Formula & Space group & System & Method & Result & experiment \\
\hline
Li7NbO6 & P1 & - & HSE06 hybrid DFT & calculated band gap 5.41 eV & - \\
HgTeSe$_2$ & #12 & - & rev-vdW-DF2 & formation energy -0.09 eV/atom & - \\
In$_4$Se$_3$S$_2$ & #12 & - & r2SCAN+rVV10 & shear modulus 27 GPa; Young's modulus 69 GPa & - \\
LiSr3Ti5Ta3O21 & Cmc21 & (201) surface & r2SCAN meta-GGA & surface energy 1.14 J/m2 & - \\
CaCd$_4$O$_5$ & #187 & (0001)-oriented surface & r2SCAN meta-GGA & surface energy 0.67 J/m2 & - \\
alpha′-FeCo & - & - & r2SCAN meta-GGA & density 8.36 g/cm³; energy above competing phases -22 meV/atom; cohesive energy 4.90 eV/atom; states at Fermi level 0.32 per eV per atom & density = 8.23 g/cm³ (wairauite, calculated from X-ray cell) \\
famatinite-type InGa$_3$P$_4$ & #121 & - & r2SCAN meta-GGA & magnetic moment 0.00 μB/atom & - \\
HgSbAs & P3m1 & - & r2SCAN, from the optical spectrum & plasma energy of the free electrons 5.03 eV & - \\